Computed values

Sr-Ir-Cu compound SrIr2Cu3 [Cmmm, #65] | r²SCAN | cell volume per atom 16.4 Å³/atom
Os-Ti-Al compound Os2TiAl [Fm-3m, #225] | r²SCAN | cell volume per atom 14.1 Å³/atom